Relaxed structures from a DFT study of Be on Ga's site at the Sb core of the 90° Shockley partial in GaSb (F-43m)

They can include metastable forms and reference structures, such as a clean host or a free molecule. Learned potentials proposed many of the starting structures, and made any amorphous part.

The defect in the dipole's cell (BeGa287Sb288, charge -1), relaxed in r2SCAN:
576
Lattice="21.2393 -21.3152 0.0118 23.7565 21.3152 -0.032 0 0 17.3492" pbc="T T T"
Sb 22.117 -18.208 0.012
Ga 24.593 -17.31 0.011
Sb 24.488 -14.653 0.008
Sb 16.972 -14.639 0.009
Ga 19.482 -13.75 0.012
Ga 26.955 -13.718 0.002
Sb 11.881 -11.097 0.02
Sb 19.445 -11.087 0.009
Sb 26.922 -11.077 -0.001
Ga 21.955 -10.206 0.006
Sb 29.433 -7.563 -0.006
Sb 21.988 -7.545 0.008
Ga 24.497 -6.656 0.002
Ga 31.926 -6.696 0.007
Ga 9.302 -6.619 0.017
Ga 16.985 -6.644 0.001
Sb 9.211 -3.955 0.019
Sb 17.107 -3.983 -0.005
Sb 24.624 -3.995 0.001
Sb 31.972 -4.048 0.01
Ga 4.142 -3.103 0.018
Ga 19.66 -3.106 0.001
Sb 20.014 -0.458 0.002
Ga 1.224 0.447 0.033
Sb 22.857 3.103 -0.002
Sb 38.345 3.059 0.001
Sb 15.517 3.236 -0.001
Ga 25.383 4.008 -0.004
Ga 40.84 4.015 -0.012
Ga 17.995 4.059 0.001
Sb 33.099 6.597 0.021
Sb 18.064 6.692 0.004
Sb 25.5 6.666 -0.002
Ga 28.023 7.546 0.001
Ga 35.627 7.521 -0.008
Ga 20.549 7.566 -0.003
Sb 20.571 10.212 0.001
Sb 28.062 10.21 -0.002
Ga 15.602 11.067 0.019
Ga 23.057 11.109 -0.008
Ga 30.579 11.097 0.012
Sb 23.018 13.764 -0.011
Sb 30.554 13.767 -0.005
Ga 18.044 14.577 -0.016
Ga 25.51 14.656 -0.012
Sb 25.403 17.313 -0.02
Ga 20.377 18.178 -0.025
Ga 34.49 -3.287 0.134
Sb 3.768 -0.447 0.099
Ga 8.599 0.431 0.078
Ga 33.079 3.9 0.06
Sb 15.568 13.703 0.051
Ga 14.95 0.676 0.342
Sb 34.981 -0.697 0.666
Ga 12.66 0.664 1.339
Sb 37.614 -0.659 1.909
Sb 13.229 -3.858 2.003
Sb 11.878 3.155 2.022
Sb 30.628 -11.098 2.144
Ga 13.174 -6.547 2.094
Ga 15.861 -3.043 2.143
Sb 31.108 -0.504 2.118
Ga 26.289 0.455 2.089
Ga 42.505 0.468 2.136
Ga 7.029 4.055 2.121
Ga 14.288 4.151 2.133
Ga 9.417 7.592 2.096
Sb 21.638 17.288 2.143
Ga 24.108 18.192 2.145
Sb 18.384 -18.195 2.177
Ga 20.874 -17.295 2.181
Sb 20.751 -14.642 2.176
Sb 28.19 -14.622 2.153
Ga 15.656 -13.796 2.179
Ga 23.244 -13.756 2.173
Sb 15.651 -11.107 2.171
Sb 23.202 -11.101 2.171
Ga 33.127 -10.282 2.159
Ga 10.622 -10.163 2.193
Ga 18.176 -10.207 2.181
Ga 25.692 -10.203 2.171
Sb 33.114 -7.658 2.162
Sb 25.719 -7.552 2.17
Sb 10.634 -7.464 2.18
Sb 18.214 -7.534 2.187
Ga 20.743 -6.657 2.178
Ga 28.215 -6.675 2.16
Sb 5.452 -3.968 2.195
Sb 20.872 -3.994 2.184
Sb 28.31 -4.019 2.163
Ga 37.997 -3.274 2.163
Ga 30.808 -3.163 2.184
Ga 23.402 -3.095 2.166
Ga 7.96 -3.02 2.231
Sb 16.415 -0.428 2.244
Sb 23.736 -0.445 2.151
Ga 18.908 0.449 2.203
Ga 5.081 0.457 2.25
Sb 4.594 3.1 2.169
Sb 19.149 3.105 2.173
Sb 26.641 3.103 2.152
Ga 36.931 3.854 2.164
Ga 21.647 4.001 2.17
Ga 29.214 3.961 2.157
Sb 29.297 6.638 2.161
Sb 36.884 6.566 2.155
Sb 21.762 6.657 2.167
Sb 14.351 6.76 2.168
Ga 31.843 7.501 2.203
Ga 16.844 7.57 2.173
Ga 24.261 7.561 2.167
Sb 16.847 10.202 2.183
Sb 24.301 10.221 2.165
Sb 31.868 10.198 2.177
Ga 19.325 11.09 2.17
Ga 26.807 11.115 2.165
Sb 19.284 13.735 2.167
Sb 26.784 13.778 2.16
Ga 21.756 14.636 2.159
Ga 29.292 14.682 2.167
Sb 23.768 20.851 2.157
Ga 35.589 -6.81 2.273
Sb 34.288 2.999 2.287
Sb 35.551 -4.181 2.36
Sb 7.673 -0.357 2.415
Ga 33.561 0.424 2.598
Sb 12.67 -0.378 3.871
Ga 12.08 -2.972 4.226
Sb 41.221 -0.466 4.243
Ga 29.88 0.441 4.24
Ga 38.643 0.444 4.195
Ga 10.672 4.109 4.221
Sb 10.656 6.736 4.25
Sb 22.125 -18.204 4.349
Sb 16.969 -14.653 4.342
Sb 24.481 -14.656 4.343
Ga 19.48 -13.762 4.343
Ga 26.959 -13.767 4.336
Sb 19.448 -11.101 4.342
Sb 26.908 -11.121 4.336
Ga 29.391 -10.251 4.32
Ga 14.394 -10.158 4.329
Ga 21.957 -10.216 4.34
Sb 21.992 -7.556 4.34
Sb 29.385 -7.62 4.331
Sb 14.411 -7.463 4.303
Ga 31.887 -6.85 4.335
Ga 24.496 -6.658 4.337
Sb 31.883 -4.234 4.335
Sb 24.615 -4.002 4.333
Ga 19.628 -3.084 4.35
Ga 27.122 -3.11 4.329
Sb 27.39 -0.455 4.303
Ga 1.244 0.457 4.327
Sb 15.436 3.103 4.277
Sb 22.872 3.104 4.334
Sb 38.315 3.091 4.318
Sb 8.205 3.228 4.324
Ga 17.922 3.99 4.335
Ga 25.4 4.003 4.324
Ga 40.838 4.001 4.306
Sb 18.031 6.645 4.341
Sb 25.516 6.669 4.328
Ga 20.522 7.534 4.334
Ga 35.629 7.506 4.335
Ga 13.128 7.604 4.336
Ga 28.041 7.559 4.326
Sb 13.117 10.225 4.341
Sb 20.556 10.185 4.333
Sb 28.087 10.233 4.327
Ga 23.041 11.093 4.334
Ga 30.611 11.142 4.337
Sb 23.005 13.75 4.329
Sb 30.619 13.832 4.328
Ga 18.049 14.596 4.347
Ga 25.495 14.641 4.326
Sb 25.376 17.297 4.318
Ga 20.4 18.196 4.313
Ga 24.601 -17.305 4.351
Sb 11.882 -11.107 4.354
Ga 16.959 -6.606 4.353
Ga 9.387 -6.498 4.358
Sb 39.208 -4.072 4.361
Sb 17.051 -3.933 4.363
Sb 9.412 -3.787 4.359
Ga 4.106 -3.118 4.351
Sb 3.753 -0.458 4.351
Sb 19.995 -0.437 4.424
Ga 15.156 0.431 4.392
Ga 22.547 0.452 4.36
Sb 30.438 3.059 4.357
Sb 33.093 6.588 4.404
Ga 15.618 11.037 4.367
Sb 15.598 13.662 4.407
Ga 34.295 -3.296 4.544
Ga 33.061 3.89 4.464
Ga 8.789 0.661 4.69
Sb 33.806 -0.699 5.064
Ga 11.072 0.652 5.693
Sb 31.156 -0.674 6.262
Sb 37.662 -0.51 6.431
Ga 42.486 0.452 6.418
Sb 11.819 3.141 6.37
Ga 9.429 7.576 6.44
Sb 18.356 -18.207 6.513
Ga 20.854 -17.31 6.516
Sb 20.739 -14.652 6.517
Sb 28.189 -14.613 6.521
Ga 23.235 -13.768 6.515
Ga 15.702 -13.744 6.51
Sb 15.675 -11.072 6.494
Sb 23.191 -11.111 6.513
Sb 30.632 -11.103 6.487
Ga 10.623 -10.168 6.523
Ga 18.197 -10.196 6.508
Ga 25.682 -10.219 6.503
Ga 33.118 -10.246 6.523
Sb 25.701 -7.57 6.507
Sb 33.109 -7.623 6.535
Sb 10.634 -7.471 6.523
Sb 18.232 -7.533 6.503
Ga 20.758 -6.656 6.507
Ga 28.196 -6.711 6.504
Ga 13.169 -6.552 6.493
Sb 28.261 -4.067 6.507
Sb 5.425 -4.003 6.508
Sb 20.886 -3.999 6.504
Sb 13.218 -3.86 6.482
Ga 30.754 -3.277 6.491
Ga 37.955 -3.177 6.514
Ga 23.417 -3.102 6.508
Ga 7.92 -3.049 6.506
Sb 23.76 -0.453 6.517
Ga 26.27 0.473 6.498
Sb 4.594 3.113 6.51
Sb 19.125 3.095 6.507
Sb 26.622 3.118 6.505
Ga 14.304 4.007 6.462
Ga 21.638 3.988 6.499
Ga 29.175 4 6.499
Ga 37.037 3.984 6.526
Ga 7.041 4.068 6.52
Sb 21.756 6.649 6.502
Sb 14.329 6.656 6.484
Sb 29.282 6.666 6.506
Sb 36.949 6.654 6.502
Ga 16.813 7.534 6.513
Ga 24.26 7.546 6.497
Ga 31.821 7.539 6.542
Sb 16.836 10.176 6.539
Sb 24.298 10.206 6.498
Sb 31.86 10.222 6.515
Ga 19.321 11.06 6.503
Ga 26.804 11.095 6.496
Sb 19.292 13.705 6.502
Sb 26.772 13.757 6.492
Ga 21.755 14.643 6.497
Ga 29.277 14.653 6.49
Sb 21.642 17.301 6.493
Ga 24.116 18.204 6.489
Sb 23.796 20.867 6.463
Ga 35.598 -6.8 6.585
Ga 15.813 -3.003 6.555
Sb 7.334 -0.433 6.612
Ga 4.853 0.451 6.557
Ga 18.679 0.453 6.582
Sb 34.519 3.054 6.636
Sb 35.559 -4.172 6.667
Sb 16.075 -0.344 6.739
Ga 35.234 0.478 6.956
Sb 11.071 -0.41 8.203
Sb 14.445 -7.515 8.639
Ga 11.71 -3.002 8.552
Sb 27.564 -0.459 8.599
Sb 41.38 -0.469 8.625
Ga 30.155 0.44 8.557
Ga 38.895 0.43 8.554
Sb 30.478 3.085 8.639
Ga 10.686 4.09 8.558
Sb 10.648 6.716 8.608
Ga 13.132 7.562 8.649
Sb 22.117 -18.208 8.687
Ga 24.593 -17.309 8.685
Sb 24.488 -14.652 8.683
Sb 16.972 -14.639 8.685
Ga 19.482 -13.75 8.688
Ga 26.955 -13.718 8.677
Sb 11.881 -11.097 8.695
Sb 19.445 -11.087 8.684
Sb 26.923 -11.077 8.675
Ga 14.405 -10.193 8.668
Ga 21.955 -10.205 8.682
Ga 29.415 -10.205 8.656
Sb 29.433 -7.561 8.673
Sb 21.988 -7.545 8.683
Ga 24.498 -6.655 8.68
Ga 31.926 -6.695 8.702
Ga 9.302 -6.619 8.691
Ga 16.985 -6.644 8.675
Sb 39.184 -4.101 8.671
Sb 9.211 -3.955 8.693
Sb 17.108 -3.983 8.669
Sb 24.626 -3.995 8.682
Sb 31.974 -4.046 8.705
Ga 4.143 -3.103 8.692
Ga 19.66 -3.106 8.676
Ga 27.144 -3.102 8.683
Sb 20.015 -0.458 8.677
Ga 1.224 0.448 8.709
Ga 22.53 0.456 8.661
Sb 8.269 3.109 8.658
Sb 22.857 3.104 8.673
Sb 38.345 3.059 8.682
Sb 15.517 3.236 8.674
Ga 25.383 4.008 8.673
Ga 40.84 4.015 8.665
Ga 17.995 4.059 8.676
Sb 33.099 6.596 8.7
Sb 18.064 6.691 8.68
Sb 25.5 6.666 8.673
Ga 28.023 7.546 8.677
Ga 35.627 7.521 8.67
Ga 20.549 7.567 8.672
Sb 13.124 10.188 8.661
Sb 20.571 10.213 8.677
Sb 28.062 10.21 8.673
Ga 15.603 11.067 8.707
Ga 23.057 11.109 8.667
Ga 30.579 11.097 8.686
Sb 23.018 13.764 8.665
Sb 30.554 13.767 8.669
Ga 18.044 14.576 8.66
Ga 25.51 14.656 8.662
Sb 25.404 17.313 8.655
Ga 20.381 18.179 8.665
Sb 3.768 -0.447 8.774
Ga 8.599 0.431 8.752
Ga 33.081 3.898 8.752
Sb 15.569 13.702 8.761
Ga 34.488 -3.292 8.92
Ga 14.95 0.676 9.016
Sb 34.981 -0.69 9.378
Ga 12.66 0.664 10.013
Sb 37.623 -0.676 10.587
Sb 13.229 -3.858 10.677
Sb 11.878 3.155 10.697
Sb 28.191 -14.62 10.828
Ga 23.245 -13.755 10.848
Sb 15.651 -11.107 10.846
Sb 23.203 -11.1 10.846
Sb 30.631 -11.093 10.82
Ga 33.129 -10.27 10.836
Ga 25.694 -10.202 10.848
Sb 25.721 -7.551 10.846
Ga 28.216 -6.671 10.841
Ga 13.174 -6.547 10.769
Sb 28.334 -4.019 10.849
Ga 23.4 -3.095 10.844
Ga 15.86 -3.043 10.817
Sb 31.129 -0.516 10.8
Sb 23.737 -0.445 10.827
Ga 26.292 0.455 10.773
Ga 42.505 0.468 10.815
Sb 4.595 3.101 10.844
Sb 19.149 3.105 10.848
Sb 26.641 3.103 10.828
Ga 36.925 3.853 10.845
Ga 21.646 4.001 10.845
Ga 29.214 3.962 10.838
Ga 7.03 4.056 10.795
Ga 14.288 4.15 10.808
Sb 29.297 6.639 10.837
Sb 36.884 6.565 10.831
Sb 21.762 6.657 10.842
Sb 14.351 6.76 10.844
Ga 9.418 7.596 10.771
Ga 16.845 7.568 10.85
Ga 24.261 7.562 10.841
Sb 24.302 10.221 10.84
Ga 19.326 11.092 10.846
Ga 26.807 11.115 10.839
Sb 19.281 13.736 10.846
Sb 26.784 13.779 10.835
Ga 21.754 14.635 10.835
Ga 29.292 14.683 10.841
Sb 21.644 17.288 10.826
Ga 24.113 18.193 10.822
Sb 23.769 20.852 10.833
Sb 18.385 -18.194 10.853
Ga 20.874 -17.295 10.856
Sb 20.752 -14.641 10.852
Ga 15.655 -13.796 10.854
Ga 10.622 -10.162 10.868
Ga 18.176 -10.207 10.855
Sb 33.12 -7.648 10.852
Sb 10.634 -7.463 10.855
Sb 18.213 -7.533 10.862
Ga 20.743 -6.657 10.853
Sb 5.453 -3.968 10.869
Sb 20.87 -3.993 10.859
Ga 37.932 -3.307 10.855
Ga 30.842 -3.182 10.917
Ga 7.961 -3.02 10.905
Sb 16.415 -0.428 10.918
Ga 18.907 0.449 10.878
Ga 5.081 0.457 10.924
Ga 31.842 7.504 10.879
Sb 16.849 10.2 10.866
Sb 31.868 10.2 10.852
Ga 35.579 -6.738 10.961
Sb 34.29 2.985 10.972
Sb 7.673 -0.357 11.089
Sb 35.471 -4.122 11.197
Ga 33.578 0.404 11.347
Sb 12.67 -0.378 12.546
Ga 12.08 -2.972 12.901
Sb 41.217 -0.467 12.918
Ga 29.898 0.431 12.918
Ga 38.636 0.438 12.871
Ga 10.673 4.11 12.896
Sb 10.656 6.738 12.924
Sb 22.127 -18.203 13.024
Ga 24.603 -17.303 13.025
Sb 16.968 -14.654 13.017
Sb 24.484 -14.653 13.018
Ga 19.479 -13.763 13.018
Ga 26.962 -13.761 13.011
Sb 11.882 -11.107 13.029
Sb 19.447 -11.101 13.016
Sb 26.916 -11.115 13.01
Ga 14.393 -10.158 13.004
Ga 21.956 -10.216 13.015
Ga 29.398 -10.235 12.994
Sb 21.991 -7.556 13.014
Sb 29.401 -7.604 13.005
Sb 14.411 -7.463 12.978
Ga 31.889 -6.784 13.009
Ga 24.495 -6.658 13.011
Ga 16.959 -6.606 13.028
Ga 9.387 -6.497 13.032
Sb 32.054 -4.181 13.022
Sb 39.201 -4.068 13.037
Sb 24.617 -4.002 13.007
Sb 17.049 -3.933 13.038
Sb 9.412 -3.787 13.034
Ga 4.109 -3.117 13.025
Ga 19.625 -3.084 13.024
Ga 27.126 -3.114 13.004
Sb 3.754 -0.458 13.026
Sb 27.402 -0.458 12.98
Ga 1.244 0.458 13.002
Ga 22.546 0.453 13.035
Sb 15.436 3.102 12.951
Sb 22.871 3.105 13.009
Sb 30.441 3.054 13.032
Sb 38.315 3.087 12.993
Sb 8.206 3.228 12.998
Ga 17.922 3.988 13.01
Ga 25.399 4.004 12.999
Ga 40.835 4 12.981
Sb 18.033 6.642 13.016
Sb 25.516 6.669 13.002
Ga 20.522 7.534 13.009
Ga 35.627 7.506 13.009
Ga 13.128 7.607 13.01
Ga 28.04 7.56 13.001
Sb 13.118 10.227 13.016
Sb 20.556 10.186 13.008
Sb 28.087 10.234 13.002
Ga 15.615 11.051 13.041
Ga 23.042 11.093 13.009
Ga 30.61 11.144 13.011
Sb 23.006 13.749 13.004
Sb 30.619 13.833 13.002
Ga 18.037 14.602 13.023
Ga 25.495 14.641 13
Sb 25.38 17.297 12.993
Ga 20.393 18.195 12.988
Sb 19.994 -0.437 13.098
Ga 15.155 0.431 13.066
Ga 33.061 3.893 13.138
Sb 33.092 6.59 13.078
Sb 15.585 13.675 13.081
Be 34.275 -3.284 13.223
Ga 8.789 0.661 13.364
Sb 33.834 -0.859 13.727
Ga 11.072 0.652 14.368
Sb 31.183 -0.693 14.929
Sb 11.819 3.142 15.044
Ga 30.774 -3.297 15.118
Sb 37.655 -0.516 15.106
Ga 42.484 0.451 15.09
Ga 14.304 4.007 15.137
Ga 9.429 7.579 15.114
Sb 23.795 20.868 15.137
Sb 18.357 -18.207 15.186
Ga 20.854 -17.31 15.19
Sb 20.739 -14.653 15.191
Sb 28.189 -14.612 15.195
Ga 23.235 -13.768 15.189
Ga 15.7 -13.746 15.184
Sb 15.673 -11.074 15.168
Sb 23.191 -11.112 15.187
Sb 30.634 -11.1 15.16
Ga 10.623 -10.168 15.197
Ga 18.196 -10.197 15.182
Ga 25.682 -10.22 15.176
Ga 33.118 -10.237 15.195
Sb 25.7 -7.572 15.181
Sb 33.115 -7.616 15.194
Sb 10.633 -7.471 15.197
Sb 18.231 -7.534 15.178
Ga 20.757 -6.657 15.181
Ga 28.194 -6.712 15.173
Ga 35.588 -6.733 15.247
Ga 13.169 -6.551 15.168
Sb 28.276 -4.073 15.172
Sb 35.466 -4.112 15.181
Sb 5.426 -4.003 15.184
Sb 20.884 -3.999 15.177
Sb 13.217 -3.86 15.157
Ga 37.896 -3.195 15.173
Ga 23.413 -3.101 15.178
Ga 7.921 -3.048 15.181
Ga 15.813 -3.003 15.23
Sb 23.761 -0.453 15.191
Ga 4.853 0.452 15.232
Ga 26.272 0.472 15.168
Sb 4.595 3.114 15.184
Sb 19.125 3.094 15.182
Sb 26.622 3.117 15.178
Ga 21.637 3.988 15.173
Ga 29.175 4 15.169
Ga 37.029 3.978 15.197
Ga 7.041 4.069 15.194
Sb 21.756 6.649 15.176
Sb 36.947 6.649 15.175
Sb 14.329 6.656 15.158
Sb 29.282 6.665 15.179
Ga 16.814 7.533 15.185
Ga 24.26 7.546 15.171
Ga 31.82 7.542 15.214
Sb 16.837 10.174 15.205
Sb 24.298 10.206 15.173
Sb 31.859 10.224 15.189
Ga 19.32 11.062 15.177
Ga 26.804 11.096 15.171
Sb 19.29 13.706 15.173
Sb 26.772 13.758 15.167
Ga 21.753 14.642 15.17
Ga 29.277 14.653 15.165
Sb 21.647 17.301 15.161
Ga 24.118 18.205 15.162
Sb 7.334 -0.433 15.287
Ga 18.679 0.453 15.257
Sb 34.515 3.038 15.3
Sb 16.074 -0.344 15.414
Ga 35.202 0.45 15.566
Sb 11.072 -0.41 16.877
Ga 11.711 -3.002 17.227
Ga 30.161 0.434 17.198
Ga 38.893 0.43 17.218
Ga 10.686 4.09 17.232
Ga 14.405 -10.193 17.342
Ga 29.414 -10.206 17.328
Sb 14.445 -7.515 17.314
Sb 39.179 -4.101 17.312
Ga 27.14 -3.102 17.335
Sb 27.566 -0.46 17.269
Sb 41.377 -0.469 17.297
Ga 22.53 0.456 17.333
Sb 8.269 3.109 17.333
Sb 30.478 3.082 17.308
Sb 10.648 6.716 17.281
Ga 13.132 7.561 17.322
Sb 13.123 10.187 17.33
